Simulation summary

According to SCAN, Hg5Se4Te (#119) has a calculated energy gap of 0.00 eV.
At the GLLB-SC level, beta-Ge3N4 (P63/m) (+1.5% biaxial strain in the (0001) plane) shows a calculated energy gap of 2.95 eV.
As measured, GaN (F-43m) has a band gap of 3.27 eV (zinc-blende, approximate value). According to LDA (VWN), zinc-blende GaN has a calculated energy gap of 1.56 eV.
Measurements on La2O3 (P-3m1) find a band gap of 5.4 eV. According to GW (G0W0@PBE), hexagonal La2O3 (#164) has a calculated energy gap of 5.16 eV.
At the HSE06@PBE level, GeSi7C8 (#156) (-2.25% uniaxial strain along [0001], other dimensions held) shows a calculated energy gap of 2.89 eV.
At the DFT (PBEsol) level, Ca2NiWO6 (Fm-3m) (on the lattice of Sr2NiWO6) shows a calculated energy gap of 0.89 eV.
At the DFT (PBEsol) level, Ti2AuYO6 (#31) shows a calculated energy gap of 1.17 eV.
According to GW (G0W0@PBE), HfGeO4 (#166) has a calculated energy gap of 2.75 eV.
At the HSE06@PBE level, MgCdZn2O4 (Pm) shows a calculated energy gap of 2.40 eV.
At the PBE0 level, SnTiCa2O6 (#123) (on the lattice of Sr2TiSnO6) shows a calculated energy gap of 3.97 eV.
At the DFT (PBEsol) level, PtPd4Fe3 (#139) shows a calculated energy gap of 0.00 eV.
At the LDA (VWN) level, Al4Se3S (#156) (-0.8% biaxial strain in the (0001) plane) shows a calculated energy gap of 1.19 eV.